{"formula": "Ni solute atom at the [001] symmetric tilt Σ5 (210) grain boundary in face-centred cubic Rh", "case": "1 solute atom per 0.81 nm²", "xc": "r²SCAN", "remark": "only its sign was checked against measurements; the host has moments that may be an artifact", "Rice-Wang change in cleavage work per impurity atom (negative when embrittling), impurity at its minimum-energy site on either cleaved surface [eV]": -0.22, "change in work of separation per area, solute in the most favourable surface site on either side of the fracture [J m⁻²]": -0.04}
{"formula": "cubic Sc2O3", "sg": "Ia-3", "case": "Si on Sc's site, on the 24d site with 6 O neighbours at a mean 2.12 Å", "xc": "HSE06", "remark": "this method missed its lab check", "highest stable charge q [e]": 1, "lowest stable defect charge state [e]": -1}
{"formula": "otherwise adsorbate-free Ge(001)-(2×1)", "case": "reaction SiH2* → SiH* + H* (decomposition of an adsorbed fragment; the group's H moves to a surface Ge atom that is two bonds from its site) bridging the two atoms of one dimer (Ge and Sn), 2.56 nm² simulation cell", "xc": "transition-state theory on RPBE//r2SCAN+rVV10", "remark": "r2SCAN+rVV10 missed its lab check on barriers; the surface rearranged as it relaxed", "log10 of the rate constant in s⁻¹ from the start of the path at 300 °C": 3.5, "log10 of the rate constant in s⁻¹ from the start of the path at 400 °C": 4.9, "log10 of the rate constant in s⁻¹ from the start of the path at 500 °C": 5.9}
{"formula": "amorphous Si3N4 with surface densities of 4.3 NH2 and 4.3 NH per nm²", "case": "reaction N-H* + Ge2H6 → N-GeH2(GeH3)* + H2, 1.16 nm² slab cell, gas phase at 10 Pa", "xc": "transition-state theory on r2SCAN+rVV10", "remark": "this method missed its lab check on sticking probabilities; its edge-sharing tetrahedra may be unusually reactive; one patch of a glass that a learned potential made; the slab has a lower form; with estimated vibrations", "base-10 logarithm of the Arrhenius A factor for reaction from the adsorbed precursor state in s⁻¹ at 250 °C": 12.8, "log10 of the first-order rate constant for reaction of the adsorbed species, in s⁻¹, at 250 °C": -5.0}
{"formula": "hexagonal indium nitride", "sg": "P6_3mc", "case": "Si_N at the (10-10) IDB* inversion domain boundary, net charge -1 e", "xc": "r²SCAN", "remark": "not checked against measurements", "segregation energy at the site closest to the fault plane (negative = bound) [eV]": 0.172, "segregation energy at the lowest-energy site near the fault (negative = bound) [eV]": -0.006}
{"formula": "a free-standing (011) film of 8 cation layers cut from polar orthorhombic (Pca21) ZrO2", "case": "polar axis c, with 1 × (O added as a peroxide) on each face per 38 Å² cell, faces named by its polarization as cut", "xc": "r2SCAN+rVV10", "remark": "not checked against measurements; the film left that phase as it relaxed, and what it became depends on the search; the k-mesh can miss a band edge", "ionisation energy EI on the P+ side [eV]": 6.37, "ionization potential of the negatively polarized surface [eV]": 6.38, "electron affinity (EA) on the face with positive polarisation charge [eV]": 2.40, "electron affinity (EA) on the face with negative polarisation charge [eV]": 2.41, "theoretical energy gap (counting any surface states) [eV]": 3.97}
{"formula": "monoclinic gallium oxide", "case": "Cr dopant on a Ga site, charge 0, spin 3/2, on the Ga site with 6 O at a mean 2.00 Å, about Cs symmetry, nucleus: Cr with 6 O at 1.96 to 2.04 Å, part of the defect and with the most spin", "xc": "HSE06", "remark": "transition-metal guests' couplings missed their lab check; the orbital term is left out, and may be large", "A_iso(⁵³Cr) [MHz]": 30.2, "chromium-53 anisotropic hyperfine coupling T (A∥ = a_iso + 2T) [MHz]": -0.86}
{"formula": "tetragonal copper dialuminide", "sg": "I4/mcm", "case": "V_Al–S complex, S coordinated by 4 Al and 2 Cu, vacancy formation energy included, S from H2S releasing H2, removed Al referenced to elemental Al", "xc": "r²SCAN", "remark": "not checked against measurements", "heat of solution without zero-point correction [eV]": 0.66, "dissolution energy including zero-point vibrational energy [eV]": 0.57}
{"formula": "interstitial Co in a-SiN:H with 20 at.% H", "case": "most stable site in each amorphous cell, cell-averaged", "xc": "r2SCAN+rVV10 on r2SCAN geometries", "remark": "not checked against measurements; the glass is a bond-switching model; the guest binds to a flaw of the glass in some cells", "(+2/+1) thermodynamic transition level above the valence band edge [eV]": 0.85}
{"formula": "a-Al2O3 with a surface OH coverage of 7.2 per nm²", "case": "MoOCl4 adsorbed on a full inhibitor layer of acetic acid (bound by AcOH + OH* → C2H3O2* + H2O; 5.4 per nm²), less one molecule per cell,, 1.11 nm² slab cell, gas phase at 10 Pa", "xc": "transition-state theory on rev-vdW-DF2//r2SCAN+rVV10", "remark": "not checked against measurements; one patch of a glass that a learned potential made; the reference layer relaxed to a lower form; the slab has a lower form; with estimated vibrations", "log10 θeq of the intact molecule at 400 °C, neglecting reactions": -7.6}
{"formula": "gaseous dicarbonyl(cyclopentadienyl)(ethyl)ruthenium (RuCpEt(CO)2)", "case": "C atom (bonded to H, 2 C and Ru; one of 5 alike), single molecule in vacuum", "xc": "RPBE ΔSCF on r2SCAN+rVV10 geometries", "remark": "its lab check passed, but lacked some of these elements", "C 1s core ionization energy (vacuum-level reference, calibrated using one measured peak) [eV]": 290.67, "ΔEB(C 1s) relative to C bound to 4 H in CH4(g) [eV]": -0.17}
{"formula": "gas-phase abstraction Ir(acac)(CO)2 + Cl → Ir(CH3C(O)CHC(CH2)O)(CO)2 + HCl", "case": "acac: acetylacetonate", "xc": "transition-state theory with Eckart tunneling on PW6B95-D3(BJ)//ωB97X-D3(BJ)", "remark": "not checked against measurements; the pair may be trapped as a complex", "log₁₀ of the second-order rate constant (cm³ molecule⁻¹ s⁻¹) in the infinite-pressure limit at 100 °C": -9.6, "log₁₀ of the second-order rate constant (cm³ molecule⁻¹ s⁻¹) in the infinite-pressure limit at 200 °C": -9.8, "log₁₀ of the second-order rate constant (cm³ molecule⁻¹ s⁻¹) in the infinite-pressure limit at 300 °C": -10.1, "log₁₀ of the second-order rate constant (cm³ molecule⁻¹ s⁻¹) in the infinite-pressure limit at 400 °C": -10.2}
{"formula": "monoclinic hafnium oxide", "sg": "P2_1/c", "case": "F-C pair (F_O–C_O), charge 0, spin 1/2, on the O site with 4 Hf at a mean 2.20 Å and the O site with 3 Hf at a mean 2.08 Å, about C1 symmetry, nucleus: F with 3 Hf at 2.10 to 2.34 Å, part of the defect, 2.63 Å from the atom with the most spin", "xc": "PBEsol on HSE06 geometries", "remark": "this charge is never the stable one; in a test radical the isotropic part was over 25% off the all-electron value", "Fermi contact hyperfine constant for ¹⁹F [MHz]": -10.4, "b(¹⁹F) in A∥ = a + 2b [MHz]": 3.85}
{"formula": "Co in the Σ = 5 (210) symmetric tilt boundary of fcc Ir, tilt axis [001]", "case": "substitutional (Ir replaced), solute loading 3.03 atoms per nm²", "xc": "LDA", "local magnetic moment on the Co solute [μ_B]": 1.13}
{"formula": "single Ru adatom at a B-type step on Ru(0001)", "xc": "transition-state theory on r2SCAN+rVV10 with PBEsol's prefactor", "remark": "this method missed its lab check on barriers; the program warned about an electronic state; functionals disagree on its spin; the slab's magnetism may be an artefact; the prefactor is assumed, and may be tenfold off", "exchange-mediated step-descent rate per path, 25 °C [s⁻¹]": 11000, "exchange-mediated step-descent rate per path, 100 °C [s⁻¹]": 550000, "exchange-mediated step-descent rate per path, 250 °C [s⁻¹]": 4.9e+07, "exchange-mediated step-descent rate per path, 400 °C [s⁻¹]": 5.9e+08}
{"formula": "bare Si(100) p(2×2) surface with tilted dimers", "case": "Cl atom (bonded to Si of the surface) of reacted Si2Cl6 (split into Cl5Si2 (on Si) and Cl (on Si)), surface coverage 0.85 nm⁻²", "xc": "r2SCAN+rVV10", "remark": "other products may be lower", "d(Cl–Si_surf) [Å]": 2.08, "height z (z = 0 at the top heavy atom of the adsorbate-free surface) [Å]": 1.6}
{"formula": "hydrogenated a-SiCN containing 39 atom % H (Si36N22C28H54 supercell)", "case": "reaction Si-CH3 + CH3OH → Si-OCH3 + CH4 of one molecule with one Si-CH3 bond, attack on Si bonded to 2 N and 2 C, cleaving one 1.87 Å bond to C that carries 3 H and 1 Si, at 109°, 110° and 114° to that bond, site chosen for low TS energy", "xc": "r2SCAN on r2SCAN+rVV10 geometries", "remark": "barely checked against measurements; the glass is a bond-switching model; probably about 0.2 eV too low, to judge by coupled cluster on molecules", "saddle-point energy (isolated molecule + pristine glass taken as zero) [eV]": 1.62, "activation energy relative to the molecule's lowest-energy state next to the bond [eV]": 1.66}
{"formula": "AlHMe2 adsorbed on bare C54-TiSi2(001)", "case": "molecular adsorption, coverage 0.64 nm⁻²", "xc": "r2SCAN+rVV10", "remark": "the thin slab distorts; the surface is metastable, as it has a lower form; at best metastable, as a reacted form is lower in r2SCAN+rVV10", "shortest bond length between an Al atom of the adsorbate and an Ti atom of the surface [Å]": 2.95, "shortest bond length between an Al atom of the adsorbate and an Si atom of the surface [Å]": 2.51, "shortest bond length between an C atom of the adsorbate and an Ti atom of the surface [Å]": 2.25, "shortest bond length between an H atom of the adsorbate and an Ti atom of the surface [Å]": 1.80, "maximum change in Al–C bond length upon adsorption [Å]": 0.282, "maximum change in Al–H bond length upon adsorption [Å]": 0.268}
{"formula": "amorphous InGaZnO4", "case": "Ga atom (bonded to 4 O at 1.80 to 1.88 Å) (the 3rd highest in coupling of 3 such), quenched sample no. 3, free of defects", "xc": "LAK on r2SCAN geometries", "remark": "such values missed their lab check; a learned potential made the glass", "⁷¹Ga quadrupolar coupling constant C_Q [MHz]": -12.9}
{"formula": "CH2C(O)O/Mo(321) adsorption system", "xc": "r2SCAN+rVV10//rev-vdW-DF2", "remark": "the same calculation in rev-vdW-DF2 missed its lab check", "formation energy (gas-phase references: CH4, H2O, H2) [eV]": 0.35}
{"formula": "N_O defect in a-In-Ga-O (In/Ga = 1/1)", "case": "charge +1, as N bonded to an O, with O bonded to In at 2.18 Å, In at 2.26 Å, and N bonded to Ga at 1.96 Å, Ga at 1.98 Å, Ga at 2.04 Å", "xc": "r²SCAN", "remark": "a learned potential made the glass", "O–N bond length [Å]": 1.485, "maximum harmonic wavenumber ν̃_max of the defect atoms, host held fixed [cm-1]": 857, "net charge on that O (Bader partitioning) [e]": -0.89, "net charge on that N (Bader partitioning) [e]": -0.90}
{"formula": "2×1 reconstruction of Si(100) saturated with one Cl per dimer atom, compared against amorphous SiO2 carrying 4.1 OH per nm²", "case": "initial uptake of GeCl4 with no inhibitor, precursor partial pressure 10 Pa", "xc": "transition-state theory on r2SCAN+rVV10 (no better than guessing on published processes)", "remark": "this method missed its lab check on sticking probabilities; first steps on ideal surfaces, not a film's selectivity; one patch of a glass that a learned potential made; the limits are for a further step that takes 1 s or no time; the reference surface relaxed to a lower form; the slab has a lower form; this approach missed its lab check on selectivity; uptake on Cl-terminated Si may be too high; uptake on SiO2 may be too high", "lower bound on log10 of the ratio of the uptake rate on Cl-terminated Si to that on SiO2 at 400 °C": -19.5, "lower bound on log10 of the ratio of the uptake rate on Cl-terminated Si to that on SiO2 at 500 °C": -18.6, "lower bound on log10 of the ratio of the uptake rate on Cl-terminated Si to that on SiO2 at 600 °C": -17.8, "upper limit at 400 °C of log10(uptake rate on Cl-terminated Si / uptake rate on SiO2)": -11.2, "upper limit at 500 °C of log10(uptake rate on Cl-terminated Si / uptake rate on SiO2)": -9.6, "upper limit at 600 °C of log10(uptake rate on Cl-terminated Si / uptake rate on SiO2)": -8.4}
{"formula": "clean RuAl(110) surface after uptake of 16.0 H atoms/nm²", "case": "removal of one surface atom as RuH(g), in-plane supercell area: 1.00 nm2", "xc": "RPBE//r2SCAN+rVV10", "remark": "not checked against measurements; an upper bound; r2SCAN+rVV10's magnetism here may be an artefact", "E_removal (easiest site found, any ligands from the surface) [eV]": 5.97}
{"formula": "amorphous In-Zn mixed oxide with a molar In-to-Zn ratio of 1:3", "case": "Zn atom (bonded to 5 O; 3.66 Å from the defect) at interstitial H (charge -1; as H on metal; nearest metals Zn at 1.6 Å, Zn at 1.8 Å, In at 2.2 Å, Zn at 2.6 Å and Zn at 3.4 Å)", "xc": "HSE06 on r2SCAN geometries", "remark": "such values missed their lab check; a learned potential made the glass; usually not the lowest form at this charge; includes a lasting rearrangement of the glass", "nuclear quadrupole coupling constant C_Q of ⁶⁷Zn [MHz]": -8.9}